Cs2HfBr4F2 (space group I4/mmm, no. 139); HSE06; calculated Eg^dir 4.55 eV